DFT results

[PW91] Cd5SSe2Te2 [R3m], (11-20) surface, 8.9 Å film (remark: doubtful: it includes the strain energy of another functional's geometry): E_surf = 0.2 J m⁻²
[DFT (PBEsol)] HfTaO4 (hafnium tantalum oxide) [P4/mmm, tetragonal]: calculated band-gap energy = 0.0 eV